First-principles data

| formula | system | theory | remark | segregation energy from the film's middle (negative if favorable) [eV per La] |
|---|---|---|---|---|
| free-standing Hf0.5Zr0.5O2 slab (parent phase: monoclinic P21/c, orientation: (001), cation layers: 6) | Hf and Zr in alternate planes, 2×1 cell, bare, doped with 1 La for Hf and 1 interstitial H per 53 Å² cell, dopants in the second cation layer at the face with the lower vacuum level before doping | r2SCAN+rVV10 | this method missed its lab check; includes a move of the H to the surface | -0.158 |